RPBE//rev-vdW-DF2 run on surface reaction Rh(PF3)(ads) → Rh(ads) + PF3(ads) on Rh(111) (P precoverage 6.0 nm⁻²), supercell area of 1.01 nm² (remark: the barrier may be too high, as the path starts above the reactants' lowest state) finished: activation barrier relative to the adsorbed reactant = 1.35 eV
hybrid DFT (HSE06) run on monoclinic HfO2, hafnium-site strontium next to hafnium-site niobium, charge -2, spin 1/2, about C1 symmetry, nucleus: O with 1 Hf at 1.98 Å, 1 Nb at 1.99 Å and 1 Sr at 2.43 Å, 1.99 Å from the atom with the most spin finished: oxygen-17 hyperfine interaction tensor eigenvalue closest to zero = -7.10 MHz, oxygen-17 hyperfine interaction tensor eigenvalue with the middle absolute value = 8.21 MHz, oxygen-17 hyperfine interaction tensor eigenvalue farthest from zero = 10.2 MHz, core-polarization contribution to the ¹⁷O isotropic hyperfine coupling constant = 2.22 MHz
DFT (r2SCAN) run on diffusion of the interstitial C along the coincidence interface of NiAl(110) with N-terminated wurtzite AlN(000-1), matched at 8:11 surface cells, rotated by 12.4°, AlN strained by 3.7% and -2.7% (remark: this method missed its lab check; an idealized interface; some host atoms leave their sites in the lowest form) finished: defect segregation energy, E_seg, from the NiAl bulk to the boundary (negative for attraction) = -1.94 eV
LC-ωPBE-D3(BJ)/SMD//B3LYP-D4 with no outer waters run on the aqueous equilibrium [FeBr(H2O)5]²⁺ + Br⁻ ⇌ [FeBr2(H2O)4]⁺ + H2O (remark: the same calculation in ωB97M-V/SMD missed its lab check; the method's mean absolute error on like measurements is 10.4 log units) finished: log10 K_assoc at T = 25 °C = 10.2
r2SCAN+rVV10 run on amorphous InGaZnO4 slab bearing 6.9 OH per square nanometer of surface, band of the Ga-O stretch of OH bonded to Ga (one mode per cell) at the reacting site after the step O-Si(SiCl3)Cl2* + H2O → O-Si(SiCl3)Cl(OH)* + HCl (earlier: Si2Cl6 binds at O-H and loses Cl as HCl; SiCl3 = trichlorosilyl), 1.2 nm² surface cell (remark: one small patch, and a learned potential made the glass; the product may have lower forms) finished: mean length of the bonds involved in the stretch = 1.844 Å, k∥ (Cartesian, interatomic, along the bond) = 14.3 eV/Å², relative weight of the specified vibration in the band = 78 %
DFT (r2SCAN) run on a-InGaZnO (In:Ga:Zn = 4:1:1), In atom (bonded to 6 O; 3.70 Å from the defect) at an O vacancy holding one H (charge +1; as H on metal; the missing O was bonded to 3 In; nearest metals In at 2.1 Å, In at 2.2 Å, In at 2.9 Å, In at 3.7 Å and In at 3.7 Å) (remark: such values missed their lab check, which had only other elements; a learned potential made the glass) finished: ¹¹⁵In quadrupolar coupling constant C_Q = -92 MHz, electric field gradient asymmetry parameter = 0.71
DD-r2SCAN run on alpha-quartz SiO2, silicon-site germanium next to silicon-site aluminum, net spin moment: 2 μB for charge +1, 1 μB for charge 0, metastable defect configuration for charge +1 (remark: the pair isn't bound at some charges; such values missed their lab check) finished: reorganization energy in charge state +1, from the optimized geometry of charge state 0 = 1.45 eV, dimensionless Huang–Rhys coupling constant S for the defect relaxing in charge state +1 from its charge 0 geometry = 31, effective vibrational energy ħΩ of the charge +1 state along the +1/0 configuration coordinate = 39 meV, reorganization energy in charge state 0, from the optimized geometry of charge state +1 = 1.73 eV, dimensionless Huang–Rhys coupling constant S for the defect relaxing in charge state 0 from its charge +1 geometry = 32, effective vibrational energy ħΩ of the charge 0 state along the +1/0 configuration coordinate = 48 meV
HSE06+D3(BJ) run on hydrogen interstitial (H_i) in the vicinity of the monolayer WS2/a-HfO2 interface, amorphous HfO2 layer, 5.6 Å away from interface 2, bonded to 1 oxygen when the charge is +1 and to 3 hafnium when it is -1 (remark: one site in one model; the H stays a proton, with its electrons on the stack's own atoms) finished: net spin moment, q = 0 = 1 μ_B, shortest bond distance from the H atom, to a neighbouring O, charge state 0 = 1.029 Å, intrinsic atomic orbital (IAO) partial charge of H in charge state 0 = 0.24 e, max. Hirshfeld spin per atom (Hf, q = 0) = 0.24 μ_B
DFT (PBEsol) run on niobium silicide NbSi2 (P6_222, no. 180), C40 crystal, stretched in the [0001] direction, cell otherwise free to relax (remark: not checked against measurements; in r2SCAN an instability sets in before the peak) finished: ε_eng at peak tensile stress = 20 %
DFT (PBEsol) run on calcium and niobium co-doped ZrO2, monoclinic P21/c polymorph, 6.25% and 12.5% of cation sites respectively, zero stress, one Zr26Nb4Ca2O64 special quasirandom structure (SQS) (remark: not checked against measurements) finished: short lattice constant of the pseudocubic cell = 5.124 Å, bpc (apc ≤ bpc ≤ cpc) = 5.208 Å, longest pseudocubic lattice parameter = 5.282 Å
r2SCAN+rVV10 run on amorphous GeS2, reaction Ge-S + HCl → Ge-Cl + H-S of one molecule with one Ge-S bond, at one 2.35 Å bond picked for a low transition state, with the attacked Ge bonded to 2 S, and the leaving S to 2 Ge at an angle of 83° to the bond (remark: this method missed its lab check on reaction energies; a learned potential made the glass; the attacked bond doesn't fully break) finished: reaction free energy ΔG (T = 25 °C, p = 1 bar for each gas) = -0.28 eV, reaction free energy ΔG (T = 400 °C, p = 1 bar for each gas) = 0.22 eV, reaction free energy ΔG (T = 900 °C, p = 1 bar for each gas) = 0.86 eV
rev-vdW-DF2 run on Al(acac)(CH3)(a) → Al(CH3)(a) + acac(a) on Al-terminated Ni2Al3(10-11), acac: acetylacetonate (remark: this method puts whole depositions too far uphill) finished: ΔE_rxn (species adsorbed separately) = 0.26 eV